- Ga4TaNb3O16 [C2]: DFT-PBEsol calculated band gap 3.14 eV
- (010)-oriented orthorhombic AgCuAu2Sn2 surface [Cmme], 13.3 Å film: DFT-HSE06 calculated band gap 0.00 eV